When BaGa4Ge3 [No. 123] is calculated with SG4, the density of states within about 0.2 eV of the Fermi level is 0.339 states/eV per atom.
When Sr2Pt2Sn [No. 71] is calculated with DFT-LDA, the density of states within about 0.2 eV of the Fermi level is 0.543 states/eV per atom.
When TaIr [No. 63] is calculated with optB88-vdW, the density of states within about 0.2 eV of the Fermi level is 0.627 states/eV per atom and the mean Fermi velocity is 4.123 10⁵ m/s.
When Pt2Ge3S2Se3 [No. 160] (under 0.5 GPa pressure) is calculated with hybrid DFT (HSE06), the density of states within about 0.2 eV of the Fermi level is 0.213 states/eV per atom.
When LaIrZn [No. 187] ([1-100] axis strained uniaxially by +2.4%) is calculated with DFT (PBEsol), the density of states within about 0.2 eV of the Fermi level is 0.485 states/eV per atom, the mean Fermi velocity is 4.103 10⁵ m/s and the uniaxial stress, positive in tension is -0.352 GPa.
When La2ZnO2 [No. 139] is calculated with hybrid DFT (HSE06), the density of states within about 0.2 eV of the Fermi level is 0.356 states/eV per atom, the shear modulus (Hill average) is 23.14 GPa, the Young's modulus (Hill average) is 61.27 GPa, the elastic constant C11 is 115.8 GPa, the elastic constant C12 is 43.48 GPa and the elastic constant C13 is 32.06 GPa.
When YPt2Cu [No. 123] (at the lattice parameters of YPt2Pd) is calculated with N12, the density of states within about 0.2 eV of the Fermi level is 0.200 states/eV per atom and the mean Fermi velocity is 6.829 10⁵ m/s.
We ran PBEsol+SOC on In2NP [R3m] and found that its density of states within about 0.2 eV of the Fermi level is 0.123 states/eV per atom.
We ran r2SCAN+D3(BJ)+SOC on HfSn2 [No. 140] and found that its density of states within about 0.2 eV of the Fermi level is 0.463 states/eV per atom.
We ran DFT (r2SCAN) on NiAu3 [No. 123] and found that its density of states within about 0.2 eV of the Fermi level is 0.516 states/eV per atom and its mean Fermi velocity is 5.664 10⁵ m/s.
When Zr2Si3C5 [No. 44] is calculated with MVS, the density of states within about 0.2 eV of the Fermi level is 0.099 states/eV per atom.
We ran WC on RuIr5 [Cmmm] and found that its density of states within about 0.2 eV of the Fermi level is 0.874 states/eV per atom.